Calculated properties

Calculations on RhSi [Pnma] (stoichiometric crystal) with PBEsol + transition-state theory with r2SCAN vibrations (remark: the same calculation in r2SCAN missed its lab check on diffusion in compounds; a lower path may exist) yield a diffusion activation energy Q of Rh along [100] for net transport, not tracer diffusion, at 300 °C of 5.06 eV, a log10 of the mass-transport (non-tracer) diffusion coefficient of Rh along the a axis in cm²/s at 100 °C of -65.7, a log10 of the mass-transport (non-tracer) diffusion coefficient of Rh along the a axis in cm²/s at 300 °C of -42.2 and a log10 of the mass-transport (non-tracer) diffusion coefficient of Rh along the a axis in cm²/s at 400 °C of -35.6.